Computed values

monoclinic InGa3Al2As6 (space group Pm) by r²SCAN -> CBM effective mass 0.08 mₑ
monoclinic Zn2GeSiN4 (space group Pc) by PBE -> CBM effective mass 0.25 mₑ
trigonal Sc5AlN6 (space group P31m) by PBEsol -> CBM effective mass 0.43 mₑ
In3Ga3Se4Te2 (space group Cm), sheet, 1 layer by revTPSS -> CBM effective mass 0.19 mₑ
monoclinic Ca2CdC3N6 (space group C2/m) by r²SCAN -> CBM effective mass 0.86 mₑ
monoclinic Mo4Se5S3 (space group Cm), freestanding sheet, 1 layer by PBE+D3(BJ) -> CBM effective mass 0.66 mₑ
monoclinic Zn3Si2GeN6 (space group C2/m) by PBEsol (remark: doubtful) -> CBM effective mass 0.41 mₑ
monoclinic Bi3SbSe3Te3 (space group Cm), freestanding sheet, 2 layers by r²SCAN+D3(BJ) -> CBM effective mass 0.12 mₑ
rhombohedral LaYAl2O6 (space group R32) by LDA -> CBM effective mass 1.29 mₑ
MgCdZn2O4 (space group I-42m) by WC -> CBM effective mass 0.17 mₑ
tetragonal MgPbO2 (space group P4mm), freestanding sheet, 1 layer by rev-vdW-DF2 -> CBM effective mass 0.46 mₑ
monoclinic K4Se5S (space group Cm) by PBE+D4 -> CBM effective mass 0.45 mₑ
monoclinic Mg5Zn3S6SeTe (space group Cm) by PBE -> CBM effective mass 0.20 mₑ
monoclinic In4Al2Se3S3 (space group Cm) by PBE+D3(BJ) (remark: doubtful) -> CBM effective mass 0.39 mₑ
alpha-platinic oxide (space group P-3m1) by LDA -> CBM effective mass 0.82 mₑ
rhombohedral InVO3 (space group R-3) by PBEsol+U (remark: doubtful) -> CBM effective mass 2.40 mₑ
ZnCdAl4O8 (space group F-43m) by PBE -> CBM effective mass 0.31 mₑ
orthorhombic MoW2O9 (space group Cmmm) by r²SCAN (remark: doubtful) -> CBM effective mass 0.26 mₑ
MgCdZn2SeTe3 (space group Pm) by PBE -> CBM effective mass 0.10 mₑ
tetragonal HfZrTiGeO8 (space group I-4) by PBE -> CBM effective mass 2.39 mₑ
monoclinic Cd2Mg5Zn3Te10 (space group Pm) by LDA -> CBM effective mass 0.11 mₑ
monoclinic Ga3Al2P5 (space group Cm) by PBE+D3(BJ) (remark: doubtful) -> CBM effective mass 0.36 mₑ
monoclinic Hg2Al3InSe8 (space group C2) by PBEsol -> CBM effective mass 0.14 mₑ
Pb3BiSb5Te12, freestanding sheet by r²SCAN -> CBM effective mass 0.11 mₑ
Al3As2Sb (space group I-4m2) by PBEsol+D3(BJ) -> CBM effective mass 0.33 mₑ
monoclinic SnGeSi6C8 (space group Cm) by LAK (remark: doubtful) -> CBM effective mass 0.32 mₑ
kieserite-type MgH2SeO5 (space group C2/c) by PBE -> CBM effective mass 0.57 mₑ
tetragonal KLaZrTiO6 (space group I-4) by r²SCAN (remark: doubtful) -> CBM effective mass 1.63 mₑ
Li2AlInW4O16 (space group C2) by PBE -> CBM effective mass 2.47 mₑ
SnSi2Ge3 (space group Cmc21) by r²SCAN -> CBM effective mass 0.13 mₑ
rhombohedral Sb2SSeTe (space group R3m), freestanding sheet, 2 layers by LDA -> CBM effective mass 0.12 mₑ
monoclinic Ga3Al5As8 (space group Cm) by TPSS -> CBM effective mass 0.10 mₑ